Simulation summary

HfZrS4 (hafnium zirconium sulfide), 2D slab, biaxial strain ε∥ = +6%
functional: MS2
VBM depth below vacuum: 6.86 eV

trigonal AlGa3N4 (aluminum gallium nitride) (P3m1, trigonal), -1.5% [11-20] uniaxial strain
functional: DFT-PBEsol
lowest optical phonon frequency at Γ (imaginary shown as negative): 104.7 cm⁻¹

orthorhombic LiMnPO4 (Pnma, orthorhombic), (001) plane strained biaxially by -2.4%
functional: DFT-PBE
d_max from P to its first coordination shell: 1.570 Å
strain along the (001) plane normal: 1.510 %

MoSe2 (molybdenum selenide), 2D slab
functional: PW91
theoretical direct gap Eg,dir: 1.419 eV

cubic SiIn (F-43m, cubic)
functional: DFT-PBEsol
formation energy from the elements: 0.49 eV per atom

Hf3Si3N8 (P-6)
functional: HSEsol
theoretical band gap: 3.39 eV

Cd2ZnS2Se (I-4m2)
functional: DFT (LDA)
theoretical band gap: 0.80 eV

rhombohedral BaPbOS (R3m, rhombohedral), +1% [0001] uniaxial strain
functional: DFT-PBE
theoretical direct gap Eg,dir: 1.950 eV

GaSe (gallium selenide), 2D slab
functional: DFT-PBEsol
theoretical band gap: 2.11 eV

hexagonal WC (P-6m2, hexagonal)
functional: DFT-PBE
lowest optical phonon frequency at Γ (imaginary shown as negative): 573.8 cm⁻¹

PbSnSSe (Amm2), -2% uniaxial strain along [100]
functional: r2SCAN+rVV10
E_strained − E_unstrained: 2.013 meV per atom
stress along the uniaxial loading direction (positive for tension): -1.213 GPa

CrOBr, 2D slab
functional: PBE+U
VBM depth below vacuum: 6.20 eV

cubic Zr3VC4 (zirconium vanadium carbide) (Pm-3m, cubic)
functional: DFT-PBEsol
cell volume per atom: 11.8 Å3/atom

hexagonal ReFeAs (rhenium iron arsenide) (P-62m, hexagonal), pressurized to 7.5 GPa
functional: DFT-PBEsol
density of states within about 0.2 eV of the Fermi energy: 0.713 states/eV per atom
DOS spin polarization near EF: 21.86 %
max. atomic spin moment ms: 0.299 Bohr magnetons

orthorhombic intermetallic MnFe2Co2 (Imm2, orthorhombic), -1% [100] uniaxial strain
functional: DFT-PBEsol
remark: doubtful
magnetic moment per atom: 0.38 μ_B/atom

trigonal GaBSb2 (P3m1, trigonal)
functional: DFT-PBEsol
ρ_calc: 5.913 g cm⁻³
avg. NN distance rNN: 2.395 Å
unit-cell parameter a: 3.965 Å
c: 13.37 Å
d_avg (Sb site to first-shell neighbours): 2.443 Å